Calculated properties

Within PBEsol, TiSiC2 (P-4m2) (-2% biaxial strain in the (110) plane) is found to have a lattice strain perpendicular to the (110) planes of 2.405 %.
Within PBEsol, fluorite-type Ga₂Pt (biaxial ε∥ = -1%, (110) plane) (remark: doubtful) is found to have a lattice strain perpendicular to the (110) planes of 1.248 %.